Computed values

Q: What does HSE06 give for ordered In0.5Al0.5ScSb2 (space group R3m, #160)?
A: The calculated lowest direct band-gap energy E_dir is 1.325 eV.

Q: What does HSEsol give for Ga3NP2 (space group Imm2, #44)?
A: The calculated lowest direct band-gap energy E_dir is 1.145 eV.

Q: What does rev-vdW-DF2 give for TiGeO4 (space group I-4m2, #119) (+2.4% biaxial strain in the (001) plane)?
A: The calculated lowest direct band-gap energy E_dir is 2.522 eV.

Q: What does WC give for BaSr2O3 (space group Immm, #71)?
A: The calculated lowest direct band-gap energy E_dir is 2.426 eV.

Q: What does PBEsol give for Li3Lu2ScPt3Si3 (space group Imm2, #44)?
A: The calculated lowest direct band-gap energy E_dir is 1.208 eV.

Q: What does HSE12s give for 1T-TiS2 (space group P-3m1) (+1% uniaxial strain along [11-20])?
A: The calculated lowest direct band-gap energy E_dir is 1.258 eV.

Task: estimate the r2SCAN+D4 result for SrMg2TeO6 (space group R-3) (at 5 GPa).
Answer: calculated lowest direct band-gap energy E_dir 4.635 eV

Task: estimate the DD-r2SCANH result for C40 CrSi2 (space group P6222) (+4.5% uniaxial strain along [11-20]).
Answer: calculated lowest direct band-gap energy E_dir 0.912 eV
Measurements on unstrained CrSi2 (P6222) find a smallest direct gap of 0.67 eV (optical absorption).

Task: estimate the SCAN result for In2STe2 (space group I41md, #109).
Answer: calculated lowest direct band-gap energy E_dir 1.341 eV

Q: What does HSE06 give for NbIrSn (space group F-43m, #216) (-0.8% biaxial strain in the (001) plane)?
A: The calculated lowest direct band-gap energy E_dir is 1.762 eV.

Task: estimate the HSE12s result for ordered In0.75Al0.25P0.25Sb0.75 (space group Amm2, #38).
Answer: calculated lowest direct band-gap energy E_dir 0.444 eV and harmonic mean of the directional hole effective masses 0.108 m_e

Task: estimate the HSE06 result for Cd2Zn4S5Se (space group R3m, #160).
Answer: calculated lowest direct band-gap energy E_dir 2.338 eV